Simulation summary

[DFT (PBE)] tetragonal ordered Hf0.75Ti0.25O2 (I-42m, #121) (remark: doubtful: it includes the strain energy of another functional's geometry): ΔE_mix vs. P42/nmc HfO2 and P42/nmc TiO2 = -28.79 meV/atom